Computed values

- cubic Nb3Sn(110)/cubic GaP(110): r2SCAN+rVV10 with HSE06 band edges (remark: this method failed a lab check: a barrier's change between two metals on one substrate) φ_Bn 1.35 eV, φ_Bp 0.86 eV
- fcc Pd(111)/trigonal GeO2(10-11): r2SCAN+rVV10 with HSE06 band edges (remark: this method failed a lab check: a barrier's change between two metals on one substrate) φ_Bn 1.82 eV, φ_Bp 3.61 eV
- VPd3 on GaN(000-1): r2SCAN with HSE06 band edges (remark: this method failed its lab check) φ_Bn 1.49 eV, φ_Bp 1.66 eV
- hexagonal Sc5Si3(10-10)/tetragonal CuGaS2(101): r2SCAN+rVV10 with HSE06 band edges (remark: this method failed a lab check: a barrier's change between two metals on one substrate) φ_Bn 1.06 eV, φ_Bp 1.12 eV
- CuPd(110) on a MgCO3(10−14) (calcite structure) substrate: r2SCAN+rVV10 with HSE06 band edges φ_Bn 2.98 eV
- Pt2Si on top of ZnO(000-1): r2SCAN with HSE06 band edges (remark: this method failed its lab check) φ_Bn 1.16 eV, φ_Bp 1.34 eV
- ZrSi2 on top of SiGe(110): r2SCAN with HSE06 band edges φ_Bn 0.65 eV, φ_Bp 0.38 eV
- TaIr on top of GaN(0001): r2SCAN with HSE06 band edges (remark: this method failed its lab check) φ_Bn 1.63 eV, φ_Bp 1.52 eV